DFT results

LAK on r²SCAN geometries predicts that an O atom (bonded to 2 Ga and 1 Zn; to 3 Ga and 1 Zn without the defect; 3.45 Å from the defect) at an O vacancy (charge +2; the missing O was bonded to 1 Ga and 2 Zn; nearest metals Zn at 1.9 Å, Ga at 2.2 Å, Zn at 2.6 Å, Ga at 3.2 Å and Ga at 3.9 Å) in amorphous Ga-Zn oxide (Ga:Zn = 1:2) (remark: such values missed their lab check; a learned potential made the glass; includes a lasting rearrangement of the glass) has an oxygen-17 quadrupolar coupling C_Q of 4.71 MHz.
r²SCAN predicts that an O atom (bonded to 2 Ga and 1 Zn at 1.85 to 1.94 Å) in amorphous Ga-Zn-O with Ga:Zn = 2:1 (no defects, quench #7) (remark: such values missed their lab check; a learned potential made the glass) has an oxygen-17 quadrupolar coupling C_Q of 5.27 MHz and an electric field gradient asymmetry parameter of 0.76.
HSE06 on r²SCAN geometries predicts that an O atom (bonded to 1 In, 1 Ga and 1 Zn at 1.79 to 2.14 Å) in amorphous indium gallium zinc oxide with an atomic ratio of In:Ga:Zn = 1:2:1 (no defects, quench #6) (remark: such values missed their lab check; a learned potential made the glass) has an oxygen-17 quadrupolar coupling C_Q of 6.02 MHz.
HSE06 on r²SCAN geometries predicts that an O atom (bonded to 1 In and 3 Ga at 1.89 to 2.20 Å) in amorphous In-Ga-O with In:Ga = 1:5 (no defects, quench #4) (remark: such values missed their lab check; a learned potential made the glass) has an oxygen-17 quadrupolar coupling C_Q of 3.64 MHz.